DFT results

With PET-OMAD-S (machine-learned potential), we obtain for tetragonal Ta5NbSb2 (#115) ((001) plane strained biaxially by +2%) an elastic strain energy of 15.82 meV/atom and a mean in-plane stress σ_∥ (positive = tensile) of 6.862 GPa.
With MACE-MPA-0 (machine-learned potential), we obtain for cubic V3Al2N (#213) ((001) plane strained biaxially by +1%) an elastic strain energy of 2.922 meV/atom and a mean in-plane stress σ_∥ (positive = tensile) of 3.789 GPa.